DFT results

PtAg in R-3m, on the lattice of PtPd / AM05 / electronic density of states near the Fermi level (within about 0.2 eV): 0.382 states/eV per atom / avg. Fermi velocity vF: 8.540 10⁵ m/s